Computed values

| compound | symmetry | case | theory | remark | energy of substitution [eV] |
|---|---|---|---|---|---|
| K2TlGaF6 (potassium thallium gallium fluoride) | No. 148 | substitutional bromine impurity at the fluorine site (Br_F), substituted fraction x = 1/18 | SCAN+rVV10 | doubtful: it includes the strain energy of another functional's geometry | 2.24 |
| Mg4Pt2InAl intermetallic | No. 187 | substitutional tin impurity at the indium site (Sn_In), substituted fraction x = 1/4 | vdW-DF | doubtful: it includes the strain energy of another functional's geometry | -0.02 |
| Al5BN3As3 | P3m1 | Se substituting for As (site 3 of 3), 1 in 12 | PBEsol | - | -0.37 |
| MgY2Rh4P3 (magnesium yttrium rhodium phosphide) | No. 21 | substitutional hafnium impurity at the yttrium site (Hf_Y), substituted fraction x = 1/6 | TM | doubtful: it includes the strain energy of another functional's geometry | 0.97 |
| LaCoAl intermetallic | No. 57 | substitutional iridium impurity at the cobalt site (Ir_Co), substituted fraction x = 1/8 | vdW-DF-C09 | doubtful: it includes the strain energy of another functional's geometry | -1.22 |
| Nb5Te (niobium telluride) | No. 12 | substitutional iodine impurity at the tellurium site (I_Te), substituted fraction x = 1/4 | HSE06 | - | 2.08 |
| B2 nickel monoaluminide | No. 221 | substitutional indium impurity at the nickel site (In_Ni), substituted fraction x = 1/16 | optB86b-vdW | doubtful: it includes the strain energy of another functional's geometry | 3.08 |
| MgCu2GeTe4 | I-42m | Pb substituting for Cu, 1 in 10 | PBEsol | doubtful | 0.73 |
| HfCoSi (hafnium cobalt silicide) | No. 62 | substitutional bismuth impurity at the cobalt site (Bi_Co), substituted fraction x = 1/8 | LDA | doubtful: it includes the strain energy of another functional's geometry | 4.42 |
| BaAg2Bi2 | P-1 | In substituting for Ag (6-fold site), 1 in 12 | PBEsol | - | 0.02 |
| Sn7ZnO8 (tin zinc oxide) | No. 38 | substitutional copper impurity at the tin site (Cu_Sn) (site 2 of 5), substituted fraction x = 1/14 | r2SCAN+D3(BJ) | - | 1.90 |
| PdSe (palladium monoselenide) | No. 84 | substitutional beryllium impurity at the palladium site (Be_Pd) (site 1 of 3), substituted fraction x = 1/16 | r2SCAN | - | 0.20 |
| CuAl3 intermetallic | No. 139 | substitutional cadmium impurity at the aluminum site (Cd_Al) (site 1 of 2), substituted fraction x = 1/24 | r2SCAN | - | 0.60 |
| W (wolfram) | No. 223 | substitutional zirconium impurity (Zr_W) (12-fold site), substituted fraction x = 1/32 | r2SCAN | - | 1.34 |
| D019 WCo3 | - | substitutional niobium impurity at the tungsten site (Nb_W), substituted fraction x = 1/6 | MS-PBEl | doubtful: it includes the strain energy of another functional's geometry | -0.65 |
| ScVAu4 intermetallic | No. 123 | substitutional nickel impurity at the gold site (Ni_Au) (next to 5 Au, 4 Sc and 1 V), substituted fraction x = 1/16 | PBEsol | - | 0.53 |